DFT results

Formula	Case	Theory	Remark	Donor ionization energy (+/0) [eV]	Acceptor level (0/−) below Ec [eV]	Donor level (+/0) above Ev [eV]	Acceptor ionization energy (0/−) [eV]
substitutional nitrogen impurity (N_O) in amorphous InGaZnO4	fourfold O site in the pristine host, with Ga at 1.91 Å and In at 2.14, 2.26 and 2.33 Å	HISS	a learned potential made the glass; not checked against measurements, and a related check on crystals missed; a single hole may be bound too weakly; one site in one model	1.91	1.25	1.52	2.18